Simulation summary

sulfur at the Σ5 [001](210) symmetrical tilt grain boundary in fcc copper, substitutional at Cu site, 3.5 solute atoms/nm² | PBEsol + Landauer transport (remark: the same calculation in r2SCAN missed its lab check on pure metals' clean boundaries) | segregation-induced change in GB specific resistance 0.486 fΩ m² | ASR (area-specific resistance) 0.626 fΩ m² | ⟨R⟩, average electron reflection probability 42.1 % | conductance per area from the Landauer formula 0.6720 ×10¹⁵ S/m²
Ta impurity in a Σ3(110) twist boundary of BCC Mo, substitutional at Mo site, 4.75 solute atoms/nm² | LAK + Landauer transport (remark: the same calculation in r2SCAN missed its lab check on pure metals' clean boundaries; the solute hardly binds there; the solute's site lies off the boundary plane; may not be converged) | segregation-induced change in GB specific resistance 0.118 fΩ m² | ASR (area-specific resistance) 0.910 fΩ m² | ⟨R⟩, average electron reflection probability 50.3 % | conductance per area from the Landauer formula 0.5528 ×10¹⁵ S/m²
symmetric Σ5 [001] tilt grain boundary on the (310) plane of CsCl-type RuAl containing Al in place of Ru, segregant areal density 3.55 nm^-2 | LAK + Landauer transport (remark: the same calculation in r2SCAN missed its lab check on pure metals' clean boundaries; may not be converged) | segregation-induced change in GB specific resistance -0.11 fΩ m² | ASR (area-specific resistance) 2.46 fΩ m² | ⟨R⟩, average electron reflection probability 76.2 % | conductance per area from the Landauer formula 0.3099 ×10¹⁵ S/m²
Cu-decorated (11-21)[1-100] symmetric tilt grain boundary in hcp Ru, substitutional at Ru site, 2.39 solute atoms/nm² | PBEsol + Landauer transport (remark: the same calculation in r2SCAN missed its lab check on pure metals' clean boundaries; may not be converged) | segregation-induced change in GB specific resistance 0.089 fΩ m² | ASR (area-specific resistance) 0.487 fΩ m² | ⟨R⟩, average electron reflection probability 43.1 % | conductance per area from the Landauer formula 0.8868 ×10¹⁵ S/m²
Ni substituting for Al at the Σ3 (112)[1-10] symmetric tilt grain boundary in CsCl-type NiAl, 4.98 solute atoms per nm² | r²SCAN + Landauer transport (remark: this method missed its lab check on pure metals' clean boundaries; the solute changed the boundary's structure; may not be converged) | segregation-induced change in GB specific resistance 0.203 fΩ m² | ASR (area-specific resistance) 0.494 fΩ m² | ⟨R⟩, average electron reflection probability 34.1 % | conductance per area from the Landauer formula 0.6896 ×10¹⁵ S/m²
interstitial C at the Σ9 (221)[1-10] symmetric tilt grain boundary in fluorite CoSi2, segregant areal density 0.79 nm^-2 | PBEsol + Landauer transport (remark: the same calculation in r2SCAN missed its lab check on pure metals' clean boundaries; may not be converged) | segregation-induced change in GB specific resistance -0.15 fΩ m² | ASR (area-specific resistance) 1.75 fΩ m² | ⟨R⟩, average electron reflection probability 58.9 % | conductance per area from the Landauer formula 0.3370 ×10¹⁵ S/m²
Co at the Σ11 (113)[1-10] STGB in fcc Rh, substitutional at Rh site, 1.19 solute atoms/nm² | LDA + Landauer transport (remark: the same calculation in r2SCAN missed its lab check on pure metals' clean boundaries; what a magnetic solute adds depends strongly on the functional; may not be converged) | segregation-induced change in GB specific resistance 0.019 fΩ m² | ASR (area-specific resistance) 0.220 fΩ m² | ⟨R⟩, average electron reflection probability 34.0 % | conductance per area from the Landauer formula 1.551 ×10¹⁵ S/m²
F at the asymmetric 52.2° grain boundary (3 -4 0)/(2 -11 10) (Σ75) in fcc Ir, lowest arrangement found, 3.61 solute atoms per nm² | r²SCAN + Landauer transport (remark: this method missed its lab check on pure metals' clean boundaries; the solute changed the boundary's structure) | segregation-induced change in GB specific resistance 0.137 fΩ m² | ASR (area-specific resistance) 0.723 fΩ m² | R̄ (incident from (3 -4 0) grain) 59.7 % | R̄ (incident from (2 -11 10) grain) 59.1 % | conductance per area from the Landauer formula 0.8214 ×10¹⁵ S/m²